Calculated properties

Crystal, Symmetry, Case, Method, Remark, Work function Φ [eV], measured
AgInSn, "Amm2, No. 38", "(010) face, 8.7 Å thin film", PBEsol, -, 4.21, -
hcp Hf, P63/mmc, "(10-10) surface, 21.9 Å film", rev-vdW-DF2, -, 4.14, "Hf (hcp, P63/mmc): work function = 3.9 eV (photoemission)"
theta-TaN, -, "(11-20) face, 10.2 Å thin film", PBEsol, -, 4.50, "TaN (phase not stated): work function = 4.3 eV (film, approximate, gate metal)"
TiIrO4, "Cmmm, No. 65", "(010) face, 9.7 Å thin film", revPBE, -, 5.74, -
Hf2VS3Te3, Cm, "sheet, 2 layers", LDA, doubtful, 5.38, -
MoP, P63/mmc, "(11-20) surface, 4.8 Å film", PBEsol, -, 4.51, -
Ni3In2Bi2, "C2/m, No. 12", "(010) face, 10.4 Å thin film", r²SCAN, -, 4.29, -
Fe2Ni, P-3m1, "(10-10) surface, 10.1 Å film", PW91, -, 3.90, -
Ti2CO2, "I-4m2, No. 119", "(100) face, 4.9 Å thin film", LDA, -, 4.67, -
FeCo2, "P-3m1, No. 164", "(0001) face, 6.1 Å thin film", PBE+D2, -, 4.95, -
MgGaN, "P4/nmm, No. 129", "(100) face, 6.3 Å thin film", PBEsol+D3(BJ), -, 3.67, -
RuRhCoAl3, Amm2, "(010) surface, 6.2 Å film", r²SCAN, -, 4.77, -
CdSnPAs, R3m, "(11-20) surface, 6.4 Å film", LDA, -, 5.19, -
HfC, -, "(110) film, about 14 Å thick, with Ta for the outermost Hf", revPBE, -, 4.25, -
hexagonal VSi2, -, "(0001) face, 8.5 Å thin film", LDA, doubtful, 4.38, VSi2 (P6222): work function = 3.2 eV (298 K)
corundum V2O3, R-3c, "(0001) surface, 9.5 Å film", RPBE, -, 3.09, V2O3 (R-3c): work function = 4.9 eV (average for clean surface)